Calculations on BaSr3Ag4Se6 (Cm) with SevenNet-0 (machine-learned potential) yield a shear modulus (Hill average) of 14.62 GPa, a Young's modulus (Hill average) of 38.99 GPa, a highest zone-centre vibration of the computed cell of 151.6 cm⁻¹, an energy of mixing from Ba2Ag2Se3 and Sr2Ag2Se3 in the C2/m structure of -5.388 meV/atom, a Poisson's ratio (Hill average) of 0.333 and a longitudinal speed of sound in a polycrystal of 3.196 km/s. Calculations on KLuTe₂ (R3̄m) with PBEsol yield an elastic Debye temperature of 187.3 K. With SevenNet-l3i5 (machine-learned potential), we obtain for ordered CuGaSe₁.₅Te₀.₅ (C2) (+2.4% shear strain between [100] and [010]) an energy relative to the unstrained cell of 1.319 meV/atom and a shear stress of 0.737 GPa. Calculations on ordered Sr₀.₅Ca₀.₅ZrN₂ (P4mm) with PBEsol yield a lowest optical phonon at the zone centre (negative if imaginary) of -91.54 cm⁻¹.